Calculated properties

Crystal; Case; Functional; Remark; Reaction energy (final less initial state) [eV]
regular Ga-O bond near the a-HfO2/a-InGaZnO4 interface; 1.4 Å into the amorphous InGaZnO4 from interface 1, total charge 0, reaction: among the atoms of Ga-O + HF, a step that breaks Ga-O, In-O, In-O, In-O, In-F, In-O, In-O, Zn-O, Zn-O, O-Hf, O-Hf and Hf-O and forms Ga-F, Ga-O, Ga-O, Ga-O, In-O, In-O, In-O, In-O, Zn-O, O-Hf, Hf-O, Hf-O and Hf-H; HSE06; "one path at one site in one model; may include a change elsewhere in the stack; not checked against measurements"; 1.12
an O vacancy near the interface of amorphous Al2O3 on amorphous In3GaZn2O8; 2.6 Å into the amorphous In3GaZn2O8 from interface 1, total charge +2, reaction: among the atoms of H in the O vacancy + H on a nearby anion, a step that breaks In-H, Zn-H and O-H and forms In-H and O-H; HISS; "one path at one site in one model; not checked against measurements"; 0.13
Si3≡C• dangling bond near the Al2O3/4H-SiC(0001) interface; 1.0 Å into the 4H-SiC from interface 2, the C face, (000-1), of 4H-SiC against Al2O3, total charge +1, reaction: among the atoms of C-H + H on an anion, a step that breaks C-H, O-Al and O-H and forms C-H, O-H and Al-O; HSE06; "one path at one site in one model; not checked against measurements"; 0.51
O vacancy near the interface of SiO2 on polar 4H-SiC surfaces; 0.9 Å into the amorphous SiO2 from interface 1, the Si face, (0001), of 4H-SiC against SiO2, total charge 0, reaction: Si-Si + H2O → Si-OH + H-Si; RPBE; "one path at one site in one model; the bonds that change differ from those named; an end point may not be fully relaxed; not checked against measurements"; 0.18